Crystal, Case, Method, Remark, Estimated kinetic energy of outward center-of-mass motion of escaped AlCl₃ for a recoil of 4.992 eV [eV], Estimated kinetic energy of outward center-of-mass motion of escaped AlCl₃ for a recoil of 7.831 eV [eV]
"α-Al₂O₃(0001), initially bare, with O replaced by 2 Cl at 5.1 per nm²", "recoil ejection of AlCl2 from the surface, AlCl₂ launched as a whole along the outward normal, its Al having 2 bonds to surface Cl and lying 1.59 Å below the outermost atom, 1.37 nm² surface cell, T = 0 K", r2SCAN molecular dynamics, not checked against measurements, 0.72, 3.02